DFT results

Crystal  Symmetry  System  Theory  Result
Sr3W2O9  C2/c  interstitial Zn (Zn(i))  r²SCAN, against HSE06's band edges  ionization energy of the deepest defect level, measured from the nearer band edge 0.78 eV
AgC2N3  P3_121  interstitial H (H(i))  r²SCAN+rVV10, against HSE06's band edges  ionization energy of the deepest defect level, measured from the nearer band edge 2.14 eV; donor ionization energy 2.22 eV; acceptor CTL w.r.t. VBM 2.29 eV; defect formation energy of interstitial hydrogen in the +1 charge state for E_F at the top of the valence band -0.54 eV
V2O5  Pnma  Si-on-vanadium substitution (Si(V))  r²SCAN+rVV10, against HSE06's band edges  ionization energy of the deepest defect level, measured from the nearer band edge 1.59 eV; donor ionization energy 2.03 eV; dopant acceptor level above the VBM 1.97 eV
Tl5Ag3(P2S6)2  C2/c  Pd-on-Ag substitution (PdAg)  r²SCAN+rVV10, against HSE06's band edges  ionization energy of the deepest defect level, measured from the nearer band edge 1.17 eV; donor ionization energy 1.50 eV; dopant acceptor level above the VBM 1.39 eV